Formula; Symmetry; Case; Theory; Remark; Result
Y₂ZnSn (010) surface; P2₁/m, no. 11; 4.2 Å film; BEEF-vdW; doubtful: it includes the strain energy of another functional's geometry; specific surface energy 1.09 J/m2
ordered Ga₀.₄Al₀.₆As; C2, no. 5; neutral Al vacancy (VAl) (site 2 of 2), 40-atom cell, from the pure elements; DFT (LDA); doubtful: it includes the strain energy of another functional's geometry; E_f 4.36 eV
Cu₂ZnBr₄ (101) surface; I4̄2m, no. 121; 5.0 Å film; hybrid DFT (HSE06); -; calculated Eg (direct) 3.625 eV
Cd₂Hg₃ZnS₆; P3m1, no. 156; As on the S site (AsS) (site 5 of 6), 1 in 24; DFT-PBEsol; -; substitution energy 2.01 eV
TaRuCoAl; F-43m; Si substituting for Al, 1 in 8; DFT-PBEsol; -; "near-Fermi-level density of states (DOS, window half-width ≈ 0.4 eV) 0.609 states/eV per atom; spin polarisation of the electronic states near the Fermi level 35.91 %; net magnetic moment of the simulation cell (spin only) 8.623 μ_B; max. atomic spin moment ms 0.905 μ_B"
HfPt₈ (100) surface; I4/mmm, no. 139; 4.2 Å film; hybrid DFT (HSE06); -; near-Fermi-level density of states (DOS, window half-width ≈ 0.2 eV) 1.158 states/eV per atom
MnFeZnAl; Pmmm, no. 47; -; hybrid DFT (HSE06); -; magnetic moment per atom 1.66 Bohr magnetons per atom
Zn2MnNbO6; P1; -; hybrid DFT (HSE06); -; "modulus of rigidity (Hill average) 77.10 GPa; modulus of elasticity (Hill average) 200.2 GPa; max. atomic spin moment ms 3.470 μ_B; polycrystalline Poisson's ratio ν (Hill average) 0.298; longitudinal wave speed cL in a polycrystal 6.798 km/s; transverse elastic wave velocity in the polycrystal 3.645 km/s"
Na₂TaVSe₄; P6̄m2, no. 187; -; DFT (r2SCAN); -; atomic volume 19.6 Å³/atom
KNa2P; Pmmn; -; optB88-vdW; -; "calculated widest gap in the density of states around EF 0.319 eV; calculated occupied-unoccupied gap 0.319 eV"
MnFeNi₆; P4/mmm, no. 123; neutral Ni vacancy (VNi) (next to 4 Mn and 8 Ni), 32-atom cell, from the pure elements; PET-OMat-S (machine-learned potential); -; E_f 1.79 eV
AlBiO4; Cmmm; neutral Al vacancy, 24-atom cell; rMS-RPBEl; -; "net magnetic moment of the simulation cell (spin only) 3 μ_B; max. atomic spin moment ms 0.508 μ_B"
Ca2IrRhZn4; Amm2; -; DFT-PBEsol; -; atomic volume 18.1 Å³/atom
KInSbH; R3m, no. 160; neutral K vacancy (VK), 52-atom cell, from the pure elements; hybrid DFT (HSE06); doubtful: it includes the strain energy of another functional's geometry; E_f 2.29 eV
CaLa₂O₄; Fd3̄m, no. 227; -; hybrid DFT (HSE06); -; "calculated widest gap in the density of states around EF 5.299 eV; calculated occupied-unoccupied gap 5.299 eV"
ordered In₀.₅Al₀.₅P₀.₂₅As₀.₇₅; Cmm2, no. 35; -; DFT (r2SCAN); -; K0 70 GPa
BaCu₂O₄; I4₁/a, no. 88; Cl on the O site (ClO), 1 in 16; LAK; -; "net magnetic moment of the simulation cell (spin only) 1 μ_B; max. atomic spin moment ms 0.468 μ_B"
AuAg₇; Fm3̄m, no. 225; neutral O interstitial (Oᵢ), 32-atom cell; HSEsol; doubtful; near-Fermi-level density of states (DOS, window half-width ≈ 0.4 eV) 0.240 states/eV per atom
Ta3W2Mo; P3m1; -; hybrid DFT (HSE06); -; calculated band gap 0.00 eV
Mg₂Sc₂Ir₄B; I4/mmm, no. 139; -; optB88-vdW; -; near-Fermi-level density of states (DOS, window half-width ≈ 0.2 eV) 0.253 states/eV per atom
YbNiGa (001) surface; Pnma, no. 62; 3.7 Å film; HSEsol; -; work function Φ 2.69 eV
Ca₂RhIr₃Sn₄; C222, no. 21; Pb on the Sn site (PbSn) (site 2 of 3), 1 in 12; r2SCAN+SOC; doubtful: it includes the strain energy of another functional's geometry; substitution energy 1.02 eV
HfFePtAl (110) surface; F4̄3m, no. 216; 4.4 Å film; hybrid DFT (HSE06); -; magnetic moment per atom 0.37 Bohr magnetons per atom
MgLa2Zn; P4/mmm; (110) surface, 5.3 Å film; HISS; -; work function Φ 2.89 eV
ordered NaIn₀.₅Ga₀.₅Se₂ (100) surface; I4̄, no. 82; 13.4 Å film; DFT (r2SCAN); -; calculated Eg (direct) 1.740 eV
Ag₂FeGeSe₄; Pm, no. 6; -; HSE12; -; "calculated widest gap in the density of states around EF 1.704 eV; calculated occupied-unoccupied gap 1.704 eV; max. atomic spin moment ms 3.631 μ_B"
VMo₅ (100) surface; Cmmm, no. 65; 6.6 Å film; DFT (r2SCAN); -; work function Φ 4.76 eV
Ru4Rh; P-3m1; (0001) surface, 21.3 Å film; DFT (r2SCAN); -; near-Fermi-level density of states (DOS, window half-width ≈ 0.2 eV) 1.067 states/eV per atom
CuGa₂AsTe₂ (100) surface; I4̄m2, no. 119; 6.2 Å film; DFT (r2SCAN); -; specific surface energy 0.53 J/m2
PbCd3SeTe3; Pmm2; neutral Se-on-Te antisite (next to 3 Cd and 1 Pb), 32-atom cell; DFT-PBEsol; -; "calculated widest gap in the density of states around EF 1.071 eV; calculated occupied-unoccupied gap 1.071 eV"
VAgAl₂ (110) surface; P4/mmm, no. 123; 9.7 Å film; WC; -; work function Φ 4.40 eV
CaLu₂O₄; Cmcm, no. 63; -; MACE-MPA-0 (machine-learned potential); -; K0 132 GPa